DFT results

Formula & Space group & Functional & Calculated band gap [eV] \\
\hline
TaSi$_2$C$_3$ & P3m1 & MS1 & 0.00 \\